Computed values

Na2MoCl6 [R-3] by r2SCAN+U+rVV10 => net magnetization 0.11 T
Na₆Cu₉P₈O₃₂ [P-1, triclinic] by r²SCAN => net magnetization 0.019 T
CeBr₂Cl [P2₁/m, monoclinic] by r2SCAN+U => net magnetization 0.099 T
C₁₀H₁₄CoN₂O₁₀P₂ [P2₁/c, monoclinic] by r2SCAN+rVV10 => net magnetization 0.092 T
Co₂CeCsBr₈ [R-3, rhombohedral] by r2SCAN+U+rVV10 => net magnetization 0.21 T
Sn₂Co₃CuS₈ [Imm2, orthorhombic] by r²SCAN => net magnetization 0.094 T, DOS spin polarization at EF -100 %
Sr₃Ba₁₁ [Immm, orthorhombic] by r²SCAN => net magnetization 0.032 T, DOS spin polarization at EF -9 %
CuCo₂Sc₂ [P4/mbm, tetragonal] by r²SCAN => net magnetization 0.23 T, DOS spin polarization at EF -30 %
EuK₃Ge₂O₇ [P6₃/mmc, hexagonal] by r²SCAN => net magnetization 0.30 T
PuCaNa₂Cl₈ [P2/m, monoclinic] by r2SCAN+U => net magnetization 0.14 T
NpMnCuS₄ [Imma, orthorhombic] by r²SCAN => net magnetization 0.57 T, DOS spin polarization at EF 100 %
NiFe₂Mn [I4/mmm, tetragonal] by r²SCAN => net magnetization 0.52 T, DOS spin polarization at EF -53 %
KVP4O12 [C2/m] by r2SCAN+U => net magnetization 0.087 T
CuUSb₂ [P2₁/m, monoclinic] by r²SCAN => net magnetization 0.33 T, DOS spin polarization at EF 69 %
ReRbCl₆ [R-3, rhombohedral] by r2SCAN+rVV10 => net magnetization 0.11 T, DOS spin polarization at EF 100 %
SnIrNi₁₄ [Amm2, orthorhombic] by r²SCAN => net magnetization 0.63 T, DOS spin polarization at EF -68 %
ordered La₃In₀.₈Ga₀.₂ [P4/mmm, tetragonal] by r²SCAN => net magnetization 0.066 T, DOS spin polarization at EF 13 %
ordered CoAs₀.₅P₀.₅ [Pmc2₁, orthorhombic] by r²SCAN => net magnetization 0.14 T, DOS spin polarization at EF 53 %
FeMgCa₂O₆ [C2/m, monoclinic] by r2SCAN+U => net magnetization 0.43 T, DOS spin polarization at EF -100 %
UBiCaO₂ [I4mm, tetragonal] by r²SCAN => net magnetization 0.22 T, DOS spin polarization at EF 35 %
K2EuNb5O15 [Pbam] by r²SCAN => net magnetization 0.23 T
PuTl₂Cs₃O₆ [C2/m, monoclinic] by r²SCAN => net magnetization 0.044 T
Co₇Th₂ [P6₃/mmc, hexagonal] by r²SCAN => net magnetization 0.72 T, DOS spin polarization at EF -60 %
AuNi₂ [Fd-3m, cubic] by r²SCAN => net magnetization 0.32 T, DOS spin polarization at EF -58 %
copper aluminate [Cm, monoclinic] by r2SCAN+U => net magnetization 0.044 T
RuMnRbCl₆ [P312, trigonal] by r2SCAN+U+rVV10 => net magnetization 0.18 T
SrPdBi [P63/mmc] by r2SCAN+rVV10 => net magnetization 0.021 T, DOS spin polarization at EF -37 %
CuNi₆W [P4/mmm, tetragonal] by r²SCAN => net magnetization 0.053 T, DOS spin polarization at EF -56 %
triiron silicide [P4/mmm, tetragonal] by r²SCAN => net magnetization 1.81 T, DOS spin polarization at EF -19 % [expt.: Fe3Si (Fm-3m): saturation magnetisation 1.24 T]
Pa₂Se₄Br [Ima2, orthorhombic] by r2SCAN+rVV10 => net magnetization 0.059 T, DOS spin polarization at EF 100 %
WPtRbO₆ [Imma, orthorhombic] by r²SCAN => net magnetization 0.040 T, DOS spin polarization at EF -58 %
VU₂Tl₃S₆ [C2/m, monoclinic] by r²SCAN => net magnetization 0.30 T